Crystal & System & Functional & Remark & Si 2p3/2 XPS peak position on a binding-energy scale zeroed at the adsorbate-free surface's vacuum level and calibrated with one measured line [eV] & ΔBE(Si 2p3/2) vs. the substrate peak [eV] \\
\hline
Cl–Si(100)(2×1) with one Si–Cl bond per dimer atom & surface Si atom (bonded to 3 Si, and to O of the adsorbate; 3.1 Å below the adsorbate-free surface's top heavy atom; one of 4 alike) beside reacted RuO4 (split into Ru (on Si) and 4 × O (on Si)), coverage 0.85 per nm² & PBEsol ΔSCF on r2SCAN+rVV10 geometries & its lab check passed, but had no case like this; other products may be lower & 105.61 & 0.60 \\